DFT results

When a surface Hf atom (bonded to 6 O; 0.9 Å below the adsorbate-free surface's top heavy atom) beside reacted H2O2 (split into HO2 (on Hf) and H (on O)) on HfO$_{2}$(001) (monoclinic, clean surface) (surface coverage 0.95 nm⁻²) is calculated with HSE06 ΔSCF on r2SCAN+rVV10 geometries (remark: its lab check passed, but had no case like this; the surface is metastable, as it has a lower form; its calibration, in a metal, may not carry over; other products may be lower; less sure for a transition metal in a compound), the Hf 4f7/2 BE (vs. E$_{vac}$ of the adsorbate-free surface, one-point calibration to experiment) is 22.15 eV.